HSE06 + spin-orbit coupling predicts that the interface of GaSb0.875As0.125 with Al0.4375Ga0.5625As0.25Sb0.75, strained to AlAs0.25Sb0.75 (001) has a conduction-band edge of the second layer above that of the first layer of 0.307 eV, a valence-band edge of the first layer above that of the second layer of 0.247 eV, a calculated band gap of the first layer of 0.581 eV and a calculated band gap of the second layer of 1.14 eV.